[r2SCAN-D4/SMD//B3LYP-D4] Si–O bond cleavage in the silicon cluster model SiH2(SiH3)-OH by H3PO4 in aqueous solution, microsolvated by 3 extra waters, 1 mol/L etchant, associative route (remark: this method missed its lab check; no saddle was found, so a constrained structure stands in for it): ΔG(isolated reactants → transition state 2) for cleavage of the Si–O bond at 25 °C = 34.9 kJ/mol
[PBE0-D3(BJ)/SMD//B3LYP-D4] NH4⁺-assisted Si–O cleavage by aqueous HF2⁻ in the Si(OSiH3)(OH)2-OSiH3 model of SiO2, associative route in 1 M pre-associated etchant with 3 extra explicit solvent waters (remark: this method missed its lab check; in ωB97M-V/SMD it lies below a neighboring minimum, so is no barrier from that side): TS2 free energy referenced to the free reactants (H-transfer step, T = 25 °C) = 40.0 kJ/mol, ΔG(separated reactants → Si-O cleavage TS3) at 25 °C = 43.4 kJ/mol
[ωB97M-V/C-PCM//B3LYP-D4] Si-O scission by HF with HCl (aqueous, SiO2 modeled as the cluster Si(OSiH3)2(OH)-OSiH3), associative route in 1 M pre-associated etchant with 3 extra explicit solvent waters (remark: this method missed its lab check; in ωB97M-V/SMD it lies below a neighboring minimum, so is no barrier from that side): TS2 free energy referenced to the free reactants (H-transfer step, T = 25 °C) = 38.9 kJ/mol
[ωB97M-V/C-PCM//B3LYP-D4] aqueous oxidation of the Si-H bond of Si(OSiH3)3-H (a cluster model of silicon's native oxide) by H2O2 with F⁻, +3 explicit H2O, [preassociated etchant] = 1 M, stepwise oxidation (remark: this method missed its lab check; probably too high, as this functional overestimates saddles with a long O-O bond): Gibbs energy of the second transition state relative to the separated reactants (H-O forms, Si-H breaks, O-O breaks and 2 H transfers, 25 °C) = 111.2 kJ/mol
[DLPNO-CCSD(T)/CBS//B3LYP-D4 plus ωB97M-V/SMD solvation] water-induced Ga–As bond scission in aqueous Ga(OH)2(H2O)-AsH2 (a molecular model of GaAs), no further explicit waters, etchant at 1 mol/L, hydrolysis (remark: this method missed its lab check; no saddle was found, so a constrained structure stands in for it; includes the metal's uptake of water; the metal may hold too few waters): ΔG(isolated reactants → transition state 2) for cleavage of the Ga–As bond at 25 °C = 75.3 kJ/mol
[LC-ωPBE-D3(BJ)/SMD//B3LYP-D4] aqueous cleavage of the Si-O bond of Si(CH2NH2)(OH)2-OSiH3 (a cluster model of a low-k film or a silane's monolayer) by HF with H3O⁺, associative route in 1 M pre-associated etchant with 3 extra explicit solvent waters (remark: this method missed its lab check; in ωB97M-V/SMD it lies below a neighboring minimum, so is no barrier from that side): TS2 free energy referenced to the free reactants (H-transfer step, T = 25 °C) = -58.7 kJ/mol
[r2SCAN-D4/SMD//B3LYP-D4] the aqueous oxidation of the Ge-Te bond of GeH2(OH)-TeGeH3 (a cluster model of GeTe) by H2O2, 3 further explicit waters, etchant at 1 mol/L, multistep oxidation (remark: this method missed its lab check; in ωB97M-V/SMD it lies below a neighboring minimum, so is no barrier from that side): G(TS2, 2 H transfers) − G(separated reactants) at 25 °C = -135.7 kJ/mol
[r2SCAN-D4/SMD//B3LYP-D4] Si–Ge bond cleavage in Si(SiH3)2(OH)-GeH3 (a cluster model of SiGe) by F⁻ in aqueous solution, microsolvated by 3 extra waters, 1 mol/L etchant, associative route (remark: this method missed its lab check; no saddle was found, so a constrained structure stands in for it): ΔG(isolated reactants → transition state 2) for cleavage of the Si–Ge bond at 25 °C = 62.0 kJ/mol
[PBE0-D3(BJ)/SMD//B3LYP-D4] Si(OH)2F-NHSiH3 + H2O reaction in aqueous solution (Si–N cleavage, silicon nitride cluster model), extra explicit H2O: 3, medium: pure water, mechanism: associative (remark: this method missed its lab check; in ωB97M-V/SMD it lies below a neighboring minimum, so is no barrier from that side): TS2 free energy referenced to the free reactants (H-transfer step, T = 25 °C) = 39.9 kJ/mol
[LC-ωPBE-D3(BJ)/SMD//B3LYP-D4] the aqueous cleavage of the Si-O bond of Si(OH)2F-OSiH3 (a cluster model of SiO2) by water (helped by HF), 3 further explicit waters, etchant at 1 mol/L, associative path (remark: this method missed its lab check; in ωB97M-V/SMD it lies below a neighboring minimum, so is no barrier from that side): TS2 free energy referenced to the free reactants (H-transfer step, T = 25 °C) = 55.7 kJ/mol
[r2SCAN-D4/SMD//B3LYP-D4] HF attack on a TiF3-OTi(OH)3 cluster representing TiO2 with Ti–O bond rupture in aqueous medium, 1 M etchant, 3 more waters treated explicitly, bond from the metal to the incoming group forms first (remark: this method missed its lab check; no saddle was found, so a constrained structure stands in for it; includes the metal's uptake of water; the metal may hold too few waters; forms with a further bridge, which can be much lower, were left out): ΔG(isolated reactants → transition state 2) for cleavage of the Ti–O bond at 25 °C = -6.7 kJ/mol
[ωB97M-V/SMD//B3LYP-D4] the aqueous cleavage of the Ti-N bond of Ti(OOH)(OH)2-NHTi(OH)3 (a cluster model of titanium nitride in peroxide) by H3PO4, 3 further explicit waters, etchant at 1 mol/L, a path on which the metal first binds the new group (remark: this method missed its lab check; in ωB97M-V/SMD it lies below a neighboring minimum, so is no barrier from that side; includes the metal's uptake of water; the metal may hold too few waters; forms with a further bridge, which can be much lower, were left out): TS2 free energy referenced to the free reactants (H-transfer step, T = 25 °C) = 10.8 kJ/mol
[r2SCAN-D4/SMD//B3LYP-D4] H2SO4-assisted Si-O hydrolysis step in aqueous etching of SiO2 (modeled by the Si(OH)3-OSiH3 cluster), associative route in 1 M pre-associated etchant with 3 extra explicit solvent waters (remark: this method missed its lab check; in ωB97M-V/SMD it lies below a neighboring minimum, so is no barrier from that side): TS2 free energy referenced to the free reactants (H-transfer step, T = 25 °C) = 64.9 kJ/mol, ΔG(separated reactants → Si-O cleavage TS3) at 25 °C = 70.0 kJ/mol
[LC-ωPBE-D3(BJ)/SMD//B3LYP-D4] the aqueous cleavage of the Si-Si bond of SiH2(SiH3)-SiH3 (a cluster model of silicon) by F⁻ with NH4⁺, 3 further explicit waters, etchant at 1 mol/L, its parts already together, associative path (remark: this method missed its lab check; no saddle was found, so a constrained structure stands in for it; in ωB97M-V/SMD it lies below a neighboring minimum, so is no barrier from that side): ΔG_TS2 (Si-Si breaking, T = 25 °C, relative to the free reactants) = 114.1 kJ/mol
[r2SCAN-D4/SMD//B3LYP-D4] Ge–O bond cleavage in Ge(OH)3-OH by F⁻ in aqueous solution, microsolvated by 3 extra waters, 1 mol/L etchant, associative route (remark: this method missed its lab check; in ωB97M-V/SMD it lies below a neighboring minimum, so is no barrier from that side): G(TS2, 2 H transfers) − G(separated reactants) at 25 °C = 42.9 kJ/mol
[PBE0-D3(BJ)/SMD//B3LYP-D4] H2SO4-assisted hydrolysis of the Si–N bond in the silicon nitride cluster model Si(NH2)3-N(SiH3)2 in aqueous solution, associative route in 1 M pre-associated etchant with 3 extra explicit solvent waters (remark: this method missed its lab check; in ωB97M-V/SMD it lies below a neighboring minimum, so is no barrier from that side): TS2 free energy referenced to the free reactants (H-transfer step, T = 25 °C) = -46.7 kJ/mol
[ωB97M-V/C-PCM//B3LYP-D4] HF-assisted hydrolysis of the Si–N bond in the silicon nitride cluster model Si(NHSiH3)3-NH2 in aqueous solution, microsolvated by 3 extra waters, 1 mol/L etchant, associative route (remark: this method missed its lab check; in ωB97M-V/SMD it lies below a neighboring minimum, so is no barrier from that side): ΔG(isolated reactants → transition state 2) for cleavage of the Si–N bond at 25 °C = 12.6 kJ/mol